Computed values

When trigonal intermetallic PtAl$_{3}$ in P-3m1 is calculated with GGA-PBEsol, the phonon-limited basal-plane resistivity at 300 K is 9.718 μΩ·cm, the 300 K lattice-scattering resistivity along c is 13.47 μΩ·cm, the electron-phonon mass enhancement parameter λ is 0.483 and the electron mean free path (EMFP) at 300 K is 10.29 nm.
When tetragonal intermetallic HfNb$_{2}$Al in P4/mmm is calculated with HSE06, the lowest optical-branch frequency at the BZ center (negative for an imaginary mode) is 115.4 cm⁻¹.
When rhombohedral CdZn$_{3}$STe$_{3}$ in R3m is calculated with TPSSh, the theoretical energy band gap is 1.60 eV.
When hexagonal intermetallic AgYZn$_{4}$ in P6/mmm is calculated with optPBE-vdW, the DOS within ~0.2 eV of E$_{F}$ is 0.463 states/eV per atom.
We ran HSE12 on W2MnS4Se2 in P3m1 (remark: not the ground state) and found that its net magnetization is 0.33 μB/atom.
We ran optB86b-vdW on orthorhombic intermetallic Ti$_{2}$NbIn in Cmmm and found that its DOS within ~0.4 eV of E$_{F}$ is 1.115 states/eV per atom.
When orthorhombic intermetallic LuPb in Cmcm (cell parameters taken from ScPb) is calculated with HSE06, the lowest optical-branch frequency at the BZ center (negative for an imaginary mode) is 39.30 cm⁻¹.
We ran PET-OMat-S (machine-learned potential) on tetragonal Ni$_{2}$STe in P-4m2 and found that its lowest optical-branch frequency at the BZ center (negative for an imaginary mode) is 70.69 cm⁻¹.
When monoclinic YLuGe$_{2}$O$_{7}$ in C2 is calculated with mBEEF, the average volume per atom is 13.8 Å³ per atom.
When B4 magnesium selenide (under biaxial strain of +2.4% in the (10-10) plane) is calculated with evGW0@PBEsol, the theoretical energy band gap is 4.06 eV. Experimentally, unstrained MgSe (zinc blende, F-43m) has a band gap of 4.05 eV (300 K).
We ran HSE06 on orthorhombic KNa$_{3}$C$_{4}$N$_{4}$ in Fmm2 (remark: doubtful: it includes the strain energy of another functional's geometry) and found that its mixing enthalpy with respect to Pmmn NaCN and Pmmn KCN is 9.073 meV atom⁻¹.
When burnt lime (CaO) (+0.8% strain applied along the [110] axis) is calculated with GGA-PBEsol, the lowest optical-branch frequency at the BZ center (negative for an imaginary mode) is 268.4 cm⁻¹, the direction-averaged optical dielectric constant is 3.851 and the directionally averaged long-wavelength refractive index is 1.962. In the lab, unstrained CaO (Fm-3m) shows a refractive index of 1.83 (at 589.3 nm, 293 K). In the lab, unstrained CaO (rocksalt, Fm-3m) shows an electronic permittivity of 3.33.